Computed values

We ran Boltzmann equation in PET-MAD (on a structure that the potential relaxed and DFT didn't) on delafossite LaCuO2 (R-3m) (temperature: 300) and found that its phonon thermal conductivity κph in the direction where it is lowest, from the Boltzmann equation with an ML potential at room temperature is 13.4 W/(m·K), its mean phonon thermal conductivity κph at room temperature for isotopically pure material (Boltzmann transport, machine-learned force field) is 14.10 W/(m·K), its average phonon linewidth-to-frequency ratio at room temperature from the Boltzmann transport equation with a machine-learned interatomic potential is 2.7 % and its cutoff MFP giving half of the total lattice thermal conductivity at room temperature by the BTE with a machine-learned force field is 133.8 nm.